Computed values

Compound & Symmetry & System & Theory & Result \\
\hline
Pd$_{9}$Al$_{2}$Bi & P4/mmm & neutral vacant Al site, supercell size: 48 atoms & r²SCAN & electronic density of states near the Fermi level (within about 0.4 eV) 0.572 states/eV per atom \\
Ta$_{2}$ZnBr$_{5}$Cl & Cm & - & r²SCAN+D3(BJ) & mean separation ⟨d⟩ between bromine and its 3 closest neighbors 2.664 Å; mean separation ⟨d⟩ between chlorine and its 3 closest neighbors 2.652 Å \\
V$_{2}$MoAu & P4/mmm & - & PET-OMat-S (machine-learned potential) & V/N 15.1 Å3/atom \\
InGa$_{3}$N$_{2}$As$_{2}$ & Cmm2 & O on the N site, 1 out of 8 & HSEsol & electronic density of states near the Fermi level (within about 0.4 eV) 0.074 states/eV per atom \\